Computed values

With PBEsol ΔSCF on r²SCAN+rVV10 geometries, we obtain for a C atom (bonded to 2 H, C and Al; C-C 1.54 Å, C-Al 1.98 Å) of intact adsorbed Al(iBu)3 on α-cristobalite SiO2(101) surface with 4.9 single silanol groups per nm² (surface concentration Γ = 0.61 nm⁻²) (remark: not checked against measurements) a core-level C 1s binding-energy shift (relative to C bonded to 2 H, C and Al in gaseous Al(iBu)3) of -0.94 eV.